DFT results

tetragonal CuAuGa2Te4 in I-4, #82 | r²SCAN+rVV10 | C16 0.2 GPa
Ca2BiScO6 in P21/c | r²SCAN | incompressibility 146 GPa
monoclinic Er4OsBr4 in C2/c, #15 | r²SCAN+rVV10 (remark: 4f levels left out) | distance to the convex hull 0.0 meV atom⁻¹ | density 7.99 g/cm3 | E_form (SOC) -1.483 eV atom⁻¹
ZrNi6Si4 in P-6m2 | r²SCAN | lightness (L*) 74 | CIE a* 2 | CIE b* 1 | CIELAB chroma 2